## ordered Hg₀.₅Zn₀.₅O (space group R3̄m)
a learned potential, harmonic, on a structure that the potential relaxed and DFT didn't results
lowest Γ-point optical phonon frequency from a machine-learned potential (negative if imaginary): 97 cm⁻¹
ML-potential frequency of the top Gamma-point phonon excluding the LO shift: 693 cm⁻¹
MLIP-predicted frequency of the softest cell-doubling mode (negative for an unstable mode): -17 cm⁻¹
wavenumber of the largest imaginary mode from a machine-learned force field (written as negative, 0 if absent): -17 cm⁻¹
MLIP maximum phonon frequency: 766 cm⁻¹

## NbMoO₄ (space group Cmmm), double counting: fixed, bands: pbesol, kelvin: 600
PBEsol+DMFT at 600 K with a fixed double counting, paramagnetic results
charge gap of the paramagnetic DMFT solution: 0.0 eV
largest screened local moment along one axis from paramagnetic DMFT: 2.37 μB
maximum DMFT instantaneous local moment √⟨m_z²⟩: 2.65 μB